{"formula": "CdNiO2", "sg": "#166", "xc": "GGA-PBEsol", "net magnetization [μ_B/atom]": 0.50}
{"formula": "TaNb4", "sg": "#69", "xc": "GGA-PBE", "average volume per atom [A^3/atom]": 18.1}
{"formula": "Zn3SeTe2", "sg": "#164", "xc": "GGA-PBEsol", "formation energy from the elements [eV/atom]": -0.23}
{"formula": "LaSi2TaO8", "sg": "#119", "xc": "PBEsol+U", "average volume per atom [A^3/atom]": 11.7}
{"formula": "Co3NiSi8", "sg": "#166", "case": "+0.5% uniaxial strain along [11-20]", "xc": "GGA-PBE", "calculated Eg [eV]": 0.00}
{"formula": "NaFeSn2O6", "sg": "C2/c", "case": "spins ferromagnetic", "xc": "PW91+U", "net magnetization [μ_B/atom]": 0.50}
{"formula": "AlIn2GaAs4", "sg": "#111", "case": "+1.6% uniaxial strain along [001]", "xc": "HSE06@PBE", "calculated lowest direct band-gap energy E_dir [eV]": 0.897}
{"formula": "ZrNb3Si4", "sg": "Pm", "xc": "DFT-LDA", "remark": "doubtful: it includes the strain energy of another functional's geometry", "formation energy from the elements [eV/atom]": -0.69}
{"formula": "K2PdC2", "sg": "P-3m1", "xc": "GGA-PBEsol", "average volume per atom [A^3/atom]": 23.5}
{"formula": "CsBiSeTe", "sg": "#25", "xc": "GGA-PBEsol", "average volume per atom [A^3/atom]": 50.3}
{"formula": "PtZn", "sg": "P63/mmc", "xc": "GGA-PBE", "calculated Eg [eV]": 0.00}
{"formula": "BaCdAs2O7", "sg": "#2", "case": "+3% biaxial strain in the (001) plane", "xc": "GGA-PBE", "calculated lowest direct band-gap energy E_dir [eV]": 2.649}
{"formula": "CoNi2Cu", "sg": "#187", "xc": "PET-OMat-S (machine-learned potential)", "average volume per atom [A^3/atom]": 11.0}
{"formula": "In2TeSe", "sg": "Cm", "case": "-2.4% uniaxial strain along [100]", "xc": "PBE+D3(BJ)", "average volume per atom [A^3/atom]": 32.0}
{"formula": "CdNi2F8", "sg": "#97", "xc": "PBE+U", "average volume per atom [A^3/atom]": 13.2}
{"formula": "PtS2", "sg": "#164", "case": "-0.8% uniaxial strain along [1-100]", "xc": "PET-MAD-S 1.6+D3(BJ) (machine-learned potential)", "remark": "doubtful: it relaxed to a cell whose proportions differ from the given one's by over 8%", "strain-induced change in total energy [meV per atom]": 0.425, "uniaxial stress σ (positive in tension) [GPa]": -0.966}